Simulation summary

| compound | space group | case | functional | remark | result |
|---|---|---|---|---|---|
| o-hafnium oxide | Pca2_1 | V_{Hf} center, μ_tot(q = -1) = 1 μB, μ_tot(q = -2) = 0 μB | HISS | such barriers missed their lab check, and real ones can be far lower | classical electron-capture energy barrier from the crossing of the configuration-coordinate curves, initial charge -1 1.40 eV; Marcus barrier for electron capture in charge state -1 1.23 eV; Marcus hole-capture barrier, q = -2 0.08 eV |
| IGZO (InGaZnO4) | P2/m | V_{O} center, cations ordered, O site, first shell of 1 Ga + 3 In with mean distance 2.15 Å, m_tot = 0 μB at q = +2 and 1 μB at q = +1, metastable (not lowest-energy) state at q = +1 | HISS | one charge is never the lowest (negative U); from an extrapolated curve; such barriers missed their lab check, and real ones can be far lower | classical electron-capture energy barrier from the crossing of the configuration-coordinate curves, initial charge +2 0.06 eV; Marcus barrier for electron capture in charge state +2 0.07 eV; Marcus hole-capture barrier, q = +1 1.51 eV |
| 4H-silicon carbide | - | H_{i} center, μ_tot(q = 0) = 1 μB, μ_tot(q = -1) = 0 μB, q = -1 in a metastable atomic configuration | DD-r2SCAN | one charge is never the lowest (negative U); from an extrapolated curve; such barriers missed their lab check, and real ones can be far lower | classical activation energy for hole capture at charge -1, from the CC diagram 0.29 eV |
| beta-silicon nitride | P6_3/m | vanadium substituting for Si, μ_tot(q = -1) = 2 μB, μ_tot(q = -2) = 3 μB | hybrid DFT (HSE06) | such barriers missed their lab check, and real ones can be far lower | classical electron-capture energy barrier from the crossing of the configuration-coordinate curves, initial charge -1 0.00 eV; Marcus barrier for electron capture in charge state -1 0.00 eV |
| gallium nitride (GaN) | - | V_{N}–Ca_{Ga} pair, μ_tot(q = +1) = 1 μB, μ_tot(q = 0) = 0 μB | hybrid DFT (HSE06) | such barriers missed their lab check, and real ones can be far lower | classical electron-capture energy barrier from the crossing of the configuration-coordinate curves, initial charge +1 0.48 eV; Marcus barrier for electron capture in charge state +1 0.52 eV; Marcus hole-capture barrier, q = 0 0.00 eV |
| alpha-quartz SiO2 | P3221 | interstitial Ir, net spin 0 μB at charge -1 and 1 μB at charge -2, in a metastable form at charge -2 | DFT (r2SCAN) | one vibration describes it poorly; one charge would lose its carrier to a band; such barriers missed their lab check, and real ones can be far lower | classical electron-capture energy barrier from the crossing of the configuration-coordinate curves, initial charge -1 0.87 eV |
| diamond cubic Si | Fd-3m | vacancy of Si next to interstitial Li, net spin 2 μB at charge -1 and 1 μB at charge -2 | DD-r2SCAN | the spin is unsure; such barriers missed their lab check, and real ones can be far lower | classical electron-capture energy barrier from the crossing of the configuration-coordinate curves, initial charge -1 0.00 eV; Marcus barrier for electron capture in charge state -1 0.00 eV; Marcus hole-capture barrier, q = -2 1.06 eV |